Calculated properties

Formula & Case & Theory & Remark & Result \\
\hline
W in place of one Ti atom 5.1 Å below the Si/Ti-terminated Ti5Si3(0001) surface & - & BEEF-vdW on rescaled rev-vdW-DF2 geometries & the same calculation in rev-vdW-DF2 missed its lab check on pure metals & energy to replace one titanium atom with tungsten using the elemental solids as reservoirs 0.97 eV \\
adsorbate-free Ir (111) facet & C atom (in C3H9Si; bonded to 3 H and Si; one of 3 alike) of reacted SiMe3Cl (split into C3H9Si (on Ir) and Cl (on Ir)), coverage 0.98 per nm² & r2SCAN ΔSCF on r2SCAN+rVV10 geometries & not checked against measurements; other products may be lower & chemical shift of the carbon 1s binding energy relative to C with 3 H and one Si as neighbours in chlorotrimethylsilane vapour, with the surface's pre-adsorption work function added -1.71 eV; initial-state part of the C 1s shift (relative to C bonded to 3 H and Si in gaseous SiMe3Cl, after adding the adsorbate-free surface's work function) 0.42 eV; final-state (screening) part of the C 1s shift (relative to C bonded to 3 H and Si in gaseous SiMe3Cl, after adding the adsorbate-free surface's work function) -2.13 eV \\
NH2NH adsorbed on Cu(111) & - & rev-vdW-DF2 & this method missed its lab check & energy of formation from NH₃(g) and H₂(g) 1.36 eV \\
beta-Si₃N₄ & interstitial carbon, charge +4 & DFT (r2SCAN) & - & Bader charge of one N atom 1.3 Å from the defect center -1.80 e; avg. Bader charge (2 N sites, 1.4 Å from defect center) -1.87 e; avg. Bader charge (2 Si sites, 2.2 Å from defect center) 3.05 e; avg. Bader charge (2 Si sites, 2.6 Å from defect center) 3.06 e; avg. Bader charge (2 Si sites, 2.8 Å from defect center) 3.07 e; avg. Bader charge (2 N sites, 2.8 Å from defect center) -2.30 e \\